With DFT (r2SCAN), we obtain for a neutral native O interstitial in Li3BaNb4O12 [Im-3, #204] (40-atom host supercell) a maximum displacement of a host atom from its unrelaxed position of 0.969 angstrom.
With DFT (r2SCAN), we obtain for the neutral N interstitial in PtAgBi2O6 [R3, #146] (30-atom host supercell) a DOS near E_F (about ±0.4 eV) of 0.289 states/eV per atom.
Calculations on the (0 0 1) surface plane of ordered SrSe0.8Te0.2 [I4/m, #87] (6.3 Å thin film) with HSEsol (remark: doubtful: it includes the strain energy of another functional's geometry) yield a specific surface energy of 0.37 J m⁻².
Calculations on a neutral native S interstitial in ordered InSe0.5S0.5 [P63mc, #186] (48-atom cell, chemical potentials of the pure elements) with rVV10 yield a formation energy of 1.38 eV.
With hybrid DFT (HSE06), we obtain for the (0 0 1) surface plane of LaRhSi [P213, #198] (12.7 Å thin film) (remark: doubtful: it includes the strain energy of another functional's geometry) a specific surface energy of 1.44 J m⁻².
With DFT (LDA), we obtain for the (10-10) surface plane of CdGa2HfO6 [P-3m1, #164] (8.9 Å thin film) a calculated band gap of 1.40 eV.
Calculations on the (0 1 0) surface plane of calcium peroxide (CaO2) [C2/c, #15] (5.3 Å thin film) with hybrid DFT (HSE06) yield a mean nearest-neighbour distance of 1.734 angstrom, a slab thickness between the outermost nuclei of 4.047 angstrom and a minimum distance between any two atoms of 1.450 angstrom.
With DFT (r2SCAN), we obtain for V substituting for Hf (site 1 of 2) in HfTa2WC4 [R3m] (16.7% V) a DOS near E_F (about ±0.4 eV) of 0.279 states/eV per atom.
With DFT (r2SCAN), we obtain for Ru6CoRhAl8 [Cmmm, #65] a ΔH_f of -0.78 eV/atom.
With DFT (r2SCAN), we obtain for the (1 1 0) surface plane of BSi2As [I-42d, #122] (3.6 Å thin film) a calculated band gap of 0.39 eV.
Calculations on ZrGe [C2/c] with PET-OMAD-S (machine-learned potential) yield an average volume per atom of 18.3 Å3/atom.
With PET-OMat-S (machine-learned potential), we obtain for Sr2CaGa2Ge2 [Immm, #71] an average volume per atom of 27.1 Å3/atom.
With PET-OMat-S (machine-learned potential), we obtain for CeIrSb [Pnma, #62] an average volume per atom of 22.2 Å3/atom.
Calculations on La2PdCu [Amm2, #38] with PET-OMat-S (machine-learned potential) (remark: without LO-TO splitting) yield a highest phonon wavenumber at q = 0 (without LO–TO splitting) of 126 cm⁻¹.
With DFT (LDA), we obtain for a neutral Nb-on-In antisite defect in NbV4In [F-43m, #216] (24-atom host supercell) a DOS near E_F (about ±0.4 eV) of 1.199 states/eV per atom.
Calculations on the neutral O interstitial in NaBe4As3 [R-3m, #166] (32-atom host supercell) with DFT (r2SCAN) yield a maximum displacement of a host atom from its unrelaxed position of 0.703 angstrom.
Calculations on a (001) film of VFe2Pt2 (about 8 Å thick ({110} on the underlying tetragonal axes)) with vdW-DF-C09 (remark: doubtful) yield a DOS near E_F (about ±0.2 eV) of 1.066 states/eV per atom, a spin polarization P close to the Fermi level of -35.91 % and a largest local spin magnetic moment μ_spin of 2.766 μ_B.
Calculations on the (1 0 0) surface plane of Nb4Pt [C2/m, #12] (19.9 Å thin film) with DFT (r2SCAN) yield a mean nearest-neighbour distance of 2.726 angstrom, a slab thickness between the outermost nuclei of 18.43 angstrom and a minimum distance between any two atoms of 2.633 angstrom.
Calculations on a Si-for-Se substitution in stannite copper zinc germanium selenide [I-42m, #121] (on 1 of 16 sublattice sites) with DFT (LDA) (remark: doubtful: it includes the strain energy of another functional's geometry) yield a ΔE_sub of 2.02 eV.
Calculations on a (010) thin film of Hf2Co2Zn (slab thickness of about 10 Å, indexed in the ordered cell, Co atoms nearest the surface replaced with Fe) with hybrid DFT (HSE06) yield a net magnetization of 0.40 Bohr magnetons per atom.
With DFT (LDA), we obtain for a 2D form of La2PbI2 [R-3m, #166] (1-layer-thick film) an electron affinity (EA) of 4.30 eV.
With MS-PBEl, we obtain for a Sn-for-Nb substitution in β-diniobium carbide (on 1 of 18 sublattice sites) (remark: doubtful: the average over energy may be far from the value at the Fermi level itself, and can even change the other way) a DOS near E_F (about ±0.4 eV) of 0.452 states/eV per atom.
Calculations on the neutral Ar interstitial in AlAsSe3 [C2/m, #12] (30-atom cell, chemical potentials of the pure elements) with HSE06+D3(BJ) (remark: doubtful: it includes the strain energy of another functional's geometry) yield a formation energy of 0.73 eV.
With EV93, we obtain for the (11-20) surface plane of Ga3Al2N3P2 [R3m, #160] (6.8 Å thin film) a valence band maximum below the vacuum level of 4.83 eV.
Calculations on the neutral Al vacancy (next to 8 Ru) in Ru2RhAl3 [P4/mmm, #123] (24-atom host supercell) with DFT (r2SCAN) yield a mean radial displacement of the defect's first coordination shell (positive outward) of -0.053 angstrom and a maximum displacement of a host atom from its unrelaxed position of 0.053 angstrom.
With DFT-PBEsol, we obtain for a neutral Mn vacancy in MnCo3 [P-6m2] (36-atom cell) (remark: doubtful) a DOS near E_F (about ±0.4 eV) of 1.305 states/eV per atom, a spin polarization P close to the Fermi level of -7.54 %, a net spin magnetisation per cell of 24.72 μ_B and a largest local spin magnetic moment μ_spin of 1.540 μ_B.
Calculations on VFeIrRh [I-4m2, #119] with DFT (r2SCAN) (remark: doubtful) yield a DOS near E_F (about ±0.4 eV) of 0.752 states/eV per atom and a largest local spin magnetic moment μ_spin of 3.154 μ_B.
With SG4, we obtain for the (0 1 0) surface plane of Zr2IrZn [P21/m, #11] (8.6 Å thin film) (remark: doubtful: it includes the strain energy of another functional's geometry) a specific surface energy of 2.01 J m⁻².
Calculations on ordered Cd0.8Hg0.2Se0.2Te0.8 [Imm2, #44] with DFT (r2SCAN) yield an average volume per atom of 34.0 Å3/atom.
Calculations on the neutral Pd vacancy in ScPdZn4 [F-43m, #216] (24-atom host supercell) with SG4 yield a DOS near E_F (about ±0.4 eV) of 0.556 states/eV per atom.
Calculations on the neutral C vacancy (site 3 of 6) in ZrTaC2 [P3m1, #156] (36-atom cell, chemical potentials of the pure elements) with PET-MAD-S 1.6 (machine-learned potential) yield a formation energy of 0.98 eV.
Calculations on the (110) surface of zinc-blende BePo [F-43m] (12.3 Å film) with hybrid DFT (HSE06) yield a valence band maximum below the vacuum level of 5.11 eV.